{"formula": "(001) MoSi2-type Ti2Pd surface", "xc": "r²SCAN+rVV10", "work function Φ [eV]": 4.24}